{"formula": "Si/Ti-terminated TiSi(210) with B in a subsurface interstitial position", "case": "axes b < c < a, 1.0 B atoms/nm², most stable site 2.15 to 4.3 Å deep", "xc": "rev-vdW-DF2", "lowest of the three B normal-mode frequencies in a rigid host [cm^-1]": 409, "B local vibrational mode (LVM) frequency, middle of three, host frozen [cm^-1]": 638, "highest of the three vibrational frequencies of B (host atoms fixed) [cm^-1]": 696}
{"formula": "alpha-quartz SiO₂", "case": "Si-site vacancy complexed with Sn incorporated on the Si sublattice (V_{Si}–Sn_{Si}), μ_tot(q = -2) = 0 μB, μ_tot(q = -3) = 1 μB", "xc": "HSE06 hybrid DFT", "remark": "the same atoms are lower as another defect; a lower electronic state was found; it has rearranged away from the named sites; one charge is never the lowest (negative U); an unsure charge correction; one vibration describes it poorly; from an extrapolated curve; such barriers missed their lab check, and real ones can be far lower", "non-radiative electron-capture barrier by Marcus theory, starting from charge state -2 [eV]": 0.83}
{"formula": "Si(111) with singly terminated top-layer atoms (2.6 per nm² carrying F instead of Cl, any others keeping Cl)", "case": "recoil ejection of F from the surface, F knocked outward at 0° to the surface normal, starting 0.45 Å below the highest atom, 1 F-Si bond to the substrate, 1.15 nm² supercell at 0 K", "xc": "RPBE on r2SCAN geometries", "remark": "the same calculation in r2SCAN missed its lab check on differences between elements' cohesive energies", "neutral F removal energy at frozen geometry [eV]": 5.50}
{"formula": "amorphous InGaO_x (In/Ga = 1/1)", "case": "O atom (bonded to 3 In and 1 Ga at 1.86 to 2.43 Å), undefected host, quenched structure no. 7", "xc": "r2SCAN meta-GGA", "remark": "such values missed their lab check; a learned potential made the glass; the sign means little, as η is near 1", "oxygen-17 quadrupolar coupling C_Q [MHz]": -2.62, "quadrupolar asymmetry": 0.93}
{"formula": "4H-SiC", "sg": "P6₃mc", "case": "Si-on-C antisite defect complexed with Al incorporated on the Si sublattice (Si_{C}–Al_{Si}), on the quasi-cubic site of C and the quasi-cubic site of Si, net spin 1 μB at charge 0 and 0 μB at charge -1", "xc": "r2SCAN meta-GGA", "remark": "the pair isn't bound at some charges; such barriers missed their lab check, and real ones can be far lower", "classical barrier for electron capture at charge state 0 (configuration-coordinate diagram) [eV]": 0.71, "non-radiative electron-capture barrier by Marcus theory, starting from charge state 0 [eV]": 0.77, "hole capture barrier from Marcus theory (initial charge state -1) [eV]": 0.32}
{"formula": "adsorbed SiCl on Si-terminated Mo₃Si(110) carrying 11.8 pre-adsorbed O per nm²", "case": "cell cross-section 1.35 nm^2", "xc": "rev-vdW-DF2", "remark": "the surface itself rearranges; the layer rearranges into a higher form than its reference, and a lower one may exist; an adsorbed state may be short-lived; the layer has a lower arrangement that the search missed", "Bader charge on the adsorbate (net) [e]": -0.13, "ΔΦ (after minus before adsorption) [eV]": 0.09, "largest harmonic frequency of the adsorbed species [cm^-1]": 564}
{"formula": "amorphous InGaO_x (In/Ga = 1/5)", "case": "O atom (bonded to 1 In and 2 Ga; 3.09 Å from the defect) at an O vacancy (charge +2; the missing O was bonded to 1 In and 2 Ga; nearest metals Ga at 1.7 Å, Ga at 2.3 Å, In at 2.5 Å, Ga at 3.0 Å and Ga at 3.2 Å)", "xc": "HSE06 on r2SCAN geometries", "remark": "such values missed their lab check; a learned potential made the glass", "oxygen-17 quadrupolar coupling C_Q [MHz]": 5.02}
{"formula": "amorphous InZnO_x (In/Zn = 2/1)", "case": "In atom (with a share of the trapped electrons; neighbours O at 2.13, 2.17, 2.19 and 2.33 Å; nearest metal In at 2.98 Å; 3.35 Å from the defect) at interstitial H (charge -1; as a hydroxyl; nearest metals In at 2.4 Å, In at 2.5 Å, Zn at 2.6 Å, In at 2.7 Å and In at 2.8 Å)", "xc": "LAK on r2SCAN geometries", "remark": "such values missed their lab check, which had only other elements; a learned potential made the glass; it may ionize in a larger cell; metals trap two of the electrons, and in HSE06 such forms are almost never as stable as charge +1; includes a lasting rearrangement of the glass", "¹¹⁵In NMR quadrupolar coupling parameter C_Q [MHz]": -166, "quadrupolar asymmetry": 0.71}
{"formula": "W", "sg": "Im3̄m", "case": "ordered alloy with Sb on 1 of 16 W sites, charge-neutral W₁₅Sb cell with Pm-3m symmetry", "xc": "DFT (PBEsol)", "mean a-axis lattice parameter in terms of the host cell [Å]": 3.167}
{"formula": "Al₄Sb₃As", "sg": "P4̄3m", "case": "W incorporated on the Al sublattice (W_{Al}), ordered alloy", "xc": "r2SCAN+rVV10 with HSE06 band edges", "q_max (stable charge states) [e]": 1, "minimum stable charge state [e]": 0.00}
{"formula": "O interstitial near the amorphous HfO₂/amorphous Al₂O₃ interface", "case": "on the a-Al₂O₃ side, 5.1 Å from interface 2, bonds: 2 O at charge +2, 3 Al at charge -2", "xc": "HSE06 hybrid DFT", "remark": "one site in one model; its depth differs with its charge", "net spin magnetic moment in charge state +2 [μ_B]": 0.00, "length of the shortest bond formed by the O atom, with O, in the +2 charge state [Å]": 1.402, "atomic charge of O in the intrinsic atomic orbital basis, charge state +2 [e]": 0.02}
{"formula": "(CH₃)₂NNH₂* → CH₃N(CH₂)NH₂* + H* on Mo(110) precovered with 2.7 CH₂CHCH₂/nm²", "case": "cell cross-section 1.12 nm^2", "xc": "harmonic transition-state theory on r2SCAN+rVV10//rev-vdW-DF2", "remark": "the same calculation in rev-vdW-DF2 missed its lab check on clean surfaces' barriers; any barrier to entering the layer is left out; may be too fast, as any rise to the separated fragments isn't counted", "base-10 logarithm of the reaction probability per incident gas molecule at 300 °C, if not blocked by the layer": 0.0}
{"formula": "near-interface Ge dangling bond backed by three O, GeO₂ on Ge(110)", "case": "within non-crystalline GeO₂, 2.0 Å from interface no. 2", "xc": "HISS", "remark": "one site in one model; shallow levels aren't counted", "stable charge state at the Ge VBM [e]": 1, "equilibrium defect charge for the Fermi level at EC of Ge [e]": -1}
{"formula": "the reaction HfCp2(NH)Cl2* → HfCp2Cl2* + NH* on Hf/N-terminated HfN(100)", "xc": "rev-vdW-DF2", "remark": "this method puts whole depositions too far uphill", "reaction energy with each species adsorbed separately [eV]": 1.37}
{"formula": "MoO₂Cl₂ adsorbed on Ge(100)-(2×1) with one SH and one H per dimer, all SH on the same side of the row", "case": "non-dissociative adsorption, θ = 0.78 nm⁻²", "xc": "RPBE-D3//r2SCAN+rVV10", "remark": "not checked against measurements", "energy of adsorption, negative when adsorption is favorable [eV]": -0.54}
{"formula": "N interstitial near the amorphous HfO₂/amorphous In₃GaZn₂O₈ interface", "case": "0.6 Å into the amorphous In3GaZn2O8 from interface 2, bonded to 2 O at charge +3, bonded to 2 Hf + 1 In + 1 O at charge -1", "xc": "HSE06 hybrid DFT", "remark": "one site in one model; shallow levels aren't counted; includes a wider rearrangement of the stack; a more oxidized form may be more stable", "q(EF = E_VBM), a-In₃GaZn₂O₈ [e]": 3, "stable charge state at the CBM of amorphous In₃GaZn₂O₈ [e]": 0.00}
{"formula": "reaction SiH₂Cl₂* → SiH₂Cl* + Cl* on Si-terminated CoSi₂(111) precovered with 3.4 (EtCp) per nm²", "case": "cell cross-section 1.49 nm^2", "xc": "optB88-vdW//rev-vdW-DF2", "remark": "the same calculation in rev-vdW-DF2 missed its lab check on clean surfaces' barriers; the layer has a lower arrangement that the search missed; only an estimate, as no saddle converged", "ETS − EIS, with the adsorbed reactant as initial state [eV]": 2.20, "energy of the activated complex relative to the reactant in the gas phase [eV]": 1.66}
{"formula": "SiHCl2 adsorbed on Si-terminated PtSi(011) (axes b < a < c) precovered with 6.3 Cl per nm²", "case": "1.58 nm² cell", "xc": "optB88-vdW//rev-vdW-DF2", "remark": "the same calculation in rev-vdW-DF2 missed its lab check on clean surfaces", "E_form (ref. HCl(g), SiH₄(g), H₂(g)) [eV]": -1.84, "adsorption energy relative to that on the clean surface (positive = destabilized) [eV]": 0.88}
{"formula": "amorphous InGaO_x (In/Ga = 3/1)", "case": "O atom (bonded to 1 In and 2 Ga; to 2 In and 2 Ga without the defect; 3.70 Å from the defect) at interstitial H (charge +1; as a hydroxyl; nearest metals Ga at 2.4 Å, In at 2.6 Å, In at 2.7 Å, In at 2.9 Å and In at 3.1 Å)", "xc": "HSE06 on r2SCAN geometries", "remark": "such values missed their lab check; a learned potential made the glass", "oxygen-17 quadrupolar coupling C_Q [MHz]": 4.88}
{"formula": "regular aluminum–oxygen bond near the interface of Al₂O₃ on In-terminated InAs(001)", "case": "2.4 Å into the amorphous Al2O3 from interface 1, the upper cation-terminated (001) face of InAs against Al2O3, total charge 0, reaction: among the atoms of Al-O + H2, a step that breaks O-Al, O-Al, Al-O, Al-O, Al-O, Al-O and H-H and forms In-H, Al-O, Al-O, O-Al and O-H", "xc": "r2SCAN + transition-state theory with a kT/h prefactor", "remark": "one path at one site in one model; a more direct path may be much lower; HSE06 and r2SCAN have different tops; not checked against measurements", "common logarithm of the forward rate coefficient in s⁻¹, with zero-point correction, at 125 °C": -0.2, "common logarithm of the forward rate coefficient in s⁻¹, with zero-point correction, at 400 °C": 5.4, "log10 of the backward rate constant in s⁻¹, including ZPE correction, at 125 °C": 3.0, "log10 of the backward rate constant in s⁻¹, including ZPE correction, at 400 °C": 7.3}
{"formula": "bare GaN(10-10)", "case": "ordered monolayer of the carboxylic acid C3H6O2 (R-COOH → RCOO* + H*, R = ethyl, H* on a surface anion), 2.43 molecules per nm², 2 per cell", "xc": "optB88-vdW on rev-vdW-DF2 geometries", "remark": "this kind of calculation missed its lab check; such changes were mostly too negative", "Φ_coated − Φ_uncoated (step in E_vac at zero band bending) [eV]": -1.37}
{"formula": "a shorted capacitor of polar (Pca21) Hf0.5Zr0.5O2 (001) between Mo(110) electrodes", "case": "8 cation planes thick, ordered alloy, bcc Mo strained to fit the film, abrupt single-domain model, polarization counted from cubic fluorite, with Ti in place of the metal of the electrode's first plane at its top interface, polarized toward the top interface, planes counted from the interface that the polarization points away from", "xc": "r2SCAN+rVV10", "remark": "not checked against measurements", "average cation Bader charge in cation layer 1 [e]": 2.42, "average cation Bader charge in cation layer 2 [e]": 2.67, "average cation Bader charge in cation layer 3 [e]": 2.67, "average cation Bader charge in cation layer 4 [e]": 2.67, "average cation Bader charge in cation layer 5 [e]": 2.67, "average cation Bader charge in cation layer 6 [e]": 2.67}
{"formula": "TiN", "sg": "Fm3̄m", "case": "A step (close-packed, with a square microfacet) on the Ti-ended (111) surface, monolayer-high step from the (113) vicinal, 4.3 Å wide terraces, unreconstructed, second-lowest-energy termination (PBEsol, μ midway between pure-element limits), nitrogen-rich by 0.33 atoms per period vs crystal and terraces, least-coordinated Ti has 3 neighbours", "xc": "r2SCAN+rVV10 on rescaled PBEsol geometries", "remark": "run without spin, though a magnetic state lies lower; such dipoles came out smaller than the few measured ones", "dipole moment per step-edge period μ_step (positive for a work function decrease) [D]": 0.544}
{"formula": "Ru(0001)-(1×1)-H with H in all fcc hollows", "case": "Si atom (in a molecule with no bond to the surface; bonded to N and 3 C) of intact adsorbed trimethyl(pyrrolidino)silane, surface concentration Γ = 0.99 nm⁻²", "xc": "RPBE ΔSCF on r2SCAN+rVV10 geometries", "remark": "not checked against measurements; the hole is probably overscreened in this small cell", "core-level Si 2p3/2 binding-energy shift (relative to Si bonded to N and 3 C in gaseous SiMe3(NC4H8), after adding the adsorbate-free surface's work function) [eV]": -0.63}
{"formula": "gaseous Co(EtCp)(OH)", "case": "name: (ethylcyclopentadienyl)(hydroxo)cobalt", "xc": "ωB97M-V//ωB97X-D3(BJ)", "GS spin multiplicity": 4}
{"formula": "hydroxylated m-HfO₂(1̄11) (2.3 terminal OH nm⁻², 2.3 bridging OH nm⁻²)", "case": "reaction O-H* + O-SiH(NMe2)2* → (O)2SiH(NMe2)* + HNMe2 (later ligand exchange; following O-H* + SiH(NMe2)3 → O-SiH(NMe2)2* + HNMe2; the grafted Si is bonded to one O of the surface), slab area 1.31 nm² per cell", "xc": "r2SCAN+rVV10", "remark": "not checked against measurements", "energy of reaction to the separated products at the best site found [eV]": 0.10}
{"formula": "Si2N2O", "sg": "Cmc21", "case": "interstitial Al, in the lowest form on its migration path", "xc": "DFT (PBEsol)", "remark": "not checked against measurements", "relaxation volume in charge state +3 with the Fermi level at the valence band maximum [Å^3]": -28.4, "defect relaxation volume in charge state +3 at EF = E_CBM [Å^3]": 2.7}
{"formula": "Ru(dmbd)(CO)3 adsorbed on Al-terminated RuAl(100) precovered with 22.3 Ru per nm²", "case": "1.61 nm² cell, dmbd: 2,3-dimethylbutadiene", "xc": "rev-vdW-DF2", "remark": "this method missed its lab check on clean surfaces; an adsorbed state may be short-lived; it may split as it lands; the search may have missed a lower arrangement of the layer; it binds differently on the clean surface", "adsorption energy relative to that on the clean surface (positive = destabilized) [eV]": -4.15}
{"formula": "a-InGaZnO₄ surface at a coverage of 6.9 OH/nm²", "case": "band of the In-O stretch of OH bonded to Al and In (mixed with the bend of OH bonded to Al and In; the higher in wavenumber of 2 such; one mode per cell) at the reacting site before the step O-H* + O-AlMe2* → (O)2AlMe* + CH4 (earlier: AlMe3 monomer binds at O-H and loses Me as CH4), supercell cross-section 1.2 nm²", "xc": "r2SCAN+rVV10", "remark": "one small patch, and a learned potential made the glass", "average length of the stretching bonds [Å]": 2.182}
{"formula": "single Cl atom adsorbed on clean RuO₂(110)", "xc": "rev-vdW-DF2", "shortest distance to an Ru atom at the transition state of the lowest-barrier hop [Å]": 2.42, "transition-state height above the clean surface's topmost atom, for the lowest-barrier hop [Å]": 0.95, "Bader charge at the saddle point of the lowest-barrier hop [e]": -0.44, "magnitude of the adatom's Hirshfeld spin moment at the transition state of the lowest-barrier hop [μ_B]": 0.00}
{"formula": "monocation [Fe(C₃H₃O₄)(H₂O)₅]⁺ in water solution", "case": "octahedral, quintet, ligand bound by 1 carboxyl O, protonated at carboxyl O; ligand, in any protonation state: malonate", "xc": "B3LYP-D4/C-PCM with no outer waters", "Fe-O(carboxy) bond length [Å]": 2.063, "shortest Fe–O(aqua) bond length [Å]": 2.164, "d_max(Fe–OH2) [Å]": 2.198}
{"formula": "c-In₂O₃", "case": "O-site vacancy complexed with N incorporated on the O sublattice (V_{O}–N_{O}), total magnetic moment 1 μB for q = +2 and 0 μB for q = +1, metastable configuration at q = +2", "xc": "DD-r2SCAN", "remark": "one charge is never the lowest (negative U); the host also self-traps holes; such values missed their lab check", "FWHM at 0 K of the luminescence from hole capture by a centre of charge +1 [eV]": 0.39}